Computed values

According to DFT-r2SCAN, a H interstitial in Zr2ZnGa5 [I4/mmm] has a H binding energy (one added atom) of -0.72 eV, a ΔV on adding one H atom of 4.9 Å3 and a change in total magnetic moment of the cell on adding one H atom of 0.00 Bohr magnetons. At the DFT-r2SCAN level, interstitial H in K3Pd8Hg [R3m] shows a H binding energy (one added atom) of 0.62 eV, a ΔV on adding one H atom of 6.3 Å3 and a change in total magnetic moment of the cell on adding one H atom of 0.00 Bohr magnetons.